DFT results

ordered Sn₀.₂₅Si₀.₇₅ (P1), neutral Si vacancy (site 5 of 6), 32 atoms/cell | HSE06 | theoretical HOMO-LUMO energy gap ΔEHL: 0.000 eV
SrRh₂P₂ (P3₂21), neutral Sr vacancy, 30 atoms/cell | HSE06 | theoretical HOMO-LUMO energy gap ΔEHL: 0.000 eV
RbCd4P2As (R-3m), Se substituting for P, 25% Se | SCAN | theoretical HOMO-LUMO energy gap ΔEHL: 0.000 eV
Ga₇As₂Sb₅ (Cm) | HSE06 | theoretical HOMO-LUMO energy gap ΔEHL: 0.101 eV
Hg₂ZnTe₃ (I4̄m2), Sb dopant on a Te site (next to 4 Hg), site fraction 1/15 | r²SCAN | theoretical HOMO-LUMO energy gap ΔEHL: 0.000 eV
Mo₃VSe₄Te₄ (P3m1) | r2SCAN+rVV10 | theoretical HOMO-LUMO energy gap ΔEHL: 0.066 eV
W2MoS5Te (P3m1), neutral Mo vacancy, 36-atom cell | r2SCAN+D3(BJ) (remark: doubtful: the moment doesn't fit the electron count, so bands are partly filled on this k-mesh) | theoretical HOMO-LUMO energy gap ΔEHL: 0.000 eV
Mg₂Cd₃S₄Te (R3m), neutral Mg vacancy (next to 1 S and 3 Te), 40 atoms/cell | HSE06 | theoretical HOMO-LUMO energy gap ΔEHL: 0.000 eV
SrGa2B2O7 (Cmcm), N substituting for O (site 4 of 4), 7.14% N | HSE12 | theoretical HOMO-LUMO energy gap ΔEHL: 2.988 eV | total spin magnetic moment of the cell: 1 μB | largest atomic spin magnetic moment: 0.495 μB
ScGaAlInN₄ (Pm), Cd dopant on a Sc site, site fraction 1/4 | HISS | theoretical HOMO-LUMO energy gap ΔEHL: 1.825 eV | total spin magnetic moment of the cell: 1 μB | largest atomic spin magnetic moment: 0.579 μB
Hf₂ZrSnSe₈ (P3m1), As dopant on a Se site (site 3 of 8), site fraction 1/24 | SCAN | theoretical HOMO-LUMO energy gap ΔEHL: 0.000 eV
CuSiO3 (Pmma) | GW (G0W0 from HSE06) (remark: not the ground state) | theoretical HOMO-LUMO energy gap ΔEHL: 6.119 eV
KNaWO₂F₄ (P4/nmm), N dopant on an O site (site 1 of 2), x_N = 25% | r2SCAN+SOC | theoretical HOMO-LUMO energy gap ΔEHL: 1.363 eV
H₂CuSe₂O₆ (P2₁/c), Li dopant on a Cu site, site fraction 1/4 | HSE06 (remark: not the ground state) | theoretical HOMO-LUMO energy gap ΔEHL: 0.000 eV | total spin magnetic moment of the cell: 2 μB | largest atomic spin magnetic moment: 0.751 μB
CsGaS₃ (P2₁/c), neutral Ga vacancy, 40 atoms/cell | DSH | theoretical HOMO-LUMO energy gap ΔEHL: 2.469 eV | total spin magnetic moment of the cell: 1 μB | largest atomic spin magnetic moment: 0.508 μB
LaCrF6 (Fm-3m), O substituting for F, 1 in 24 | HSE06 | theoretical HOMO-LUMO energy gap ΔEHL: 2.576 eV | total spin magnetic moment of the cell: 11 μB | largest atomic spin magnetic moment: 2.854 μB
SrSn₂ (P3̄m1) | BEEF-vdW | theoretical HOMO-LUMO energy gap ΔEHL: 0.000 eV
Ga₇AlN₆P₂ (Pm) | B1WC (remark: doubtful: the run may have ended in a false, metastable or unconverged electronic or spin state) | theoretical HOMO-LUMO energy gap ΔEHL: 0.100 eV
tetragonal zircon BiVO₄ (I4₁/amd), Li dopant on a vanadium site, site fraction 1/6 | PBEsol | theoretical HOMO-LUMO energy gap ΔEHL: 0.653 eV
ordered Sc₀.₆₂₅In₀.₃₇₅N (R3m), Ti dopant on an In site (site 1 of 3), site fraction 1/9 | HSE06 | theoretical HOMO-LUMO energy gap ΔEHL: 0.000 eV
FeSi-type RuSi, Rh dopant on a Ru site, site fraction 1/16 | HSE06 | theoretical HOMO-LUMO energy gap ΔEHL: 0.000 eV | largest atomic spin magnetic moment: 0.291 μB
Hf₂Zr₂VS₁₀ (P3m1), Br dopant on a S site (site 2 of 10), site fraction 1/30 | r2SCAN+D3(BJ) (remark: doubtful: the moment doesn't fit the electron count, so bands are partly filled on this k-mesh) | theoretical HOMO-LUMO energy gap ΔEHL: 0.000 eV
Hg5ZnSeTe5 (P1) | HSE06 | theoretical HOMO-LUMO energy gap ΔEHL: 0.047 eV
ordered In₀.₈₇₅Al₀.₁₂₅Sb (P1), neutral Sb vacancy (site 3 of 8), 32 atoms/cell | HSE06 | theoretical HOMO-LUMO energy gap ΔEHL: 0.000 eV
pyrite-type PdN₂ (Pa3̄), Cd dopant on a Pd site, x_Cd = 6.25% | HSE06 | theoretical HOMO-LUMO energy gap ΔEHL: 0.000 eV
galena (PbS), Ir dopant on a Pb site, x_Ir = 12.5% | SCAN+rVV10 | theoretical HOMO-LUMO energy gap ΔEHL: 0.000 eV
tetragonal SrMoO₄, H dopant on an O site, x_H = 6.25% | HISS | theoretical HOMO-LUMO energy gap ΔEHL: 3.166 eV | total spin magnetic moment of the cell: 1 μB
chalcostibite CuSbS₂, I dopant on a S site (4-fold site), x_I = 6.25% | PBEsol | theoretical HOMO-LUMO energy gap ΔEHL: 0.000 eV
BaLa₂RuO₆ (R3̄) | HSE06 | theoretical HOMO-LUMO energy gap ΔEHL: 2.109 eV | largest atomic spin magnetic moment: 1.416 μB
ordered Sn₀.₂₅Si₀.₂₅Ge₀.₅ (P4̄m2), P dopant on a Ge site (next to 4 Si), site fraction 1/16 | PBEsol | theoretical HOMO-LUMO energy gap ΔEHL: 0.000 eV
SnGe₃SeTe₃ (Cm), neutral Te vacancy (next to 4 Ge and 2 Sn), 48 atoms/cell | LDA | theoretical HOMO-LUMO energy gap ΔEHL: 0.037 eV
CdIn₂GeAs₄ (I4̄2m), Sb dopant on a Ge site, site fraction 1/4 | HSE06 | theoretical HOMO-LUMO energy gap ΔEHL: 0.000 eV